{"formula": "rhombohedral CsNa3(NO3)4", "sg": "R32, rhombohedral", "xc": "r²SCAN", "E_hull [meV atom⁻¹]": 35, "atomisation energy per atom [eV/atom]": 3.84, "density [g cm⁻³]": 2.56}
{"formula": "orthorhombic NaHgAuSe2 (sodium mercury gold selenide)", "sg": "Pccm, orthorhombic", "xc": "r2SCAN+rVV10", "E_hull [meV atom⁻¹]": 44, "atomisation energy per atom [eV/atom]": 2.70, "density [g cm⁻³]": 7.55, "formation energy with SOC [eV/atom]": -0.478}